Calculated properties

compound  case  method  remark  enthalpy change of the reaction at 298 K [eV]
reaction Mo(CH2CHCH2)Cp(CO)2(g) + 1/3 CH3OH(g) → Mo(s) + 8/3 CH2CCH2(g) + 1/3 HCHO(g) + 2 CO(g)  -  CCSD(T) with measured sublimation enthalpies  -  4.68
the reaction Ru(acac)3(g) + 3/2 SiH(CH3)3(g) → Ru(s) + 3/2 SiH3OC(CH3)(CHC(CH3)(O))(g) + 21/4 C2H4(g) + 3/2 CO2(g)  acac: acetylacetonate  ωB97M-V with measured sublimation enthalpies  this method missed its lab check  4.18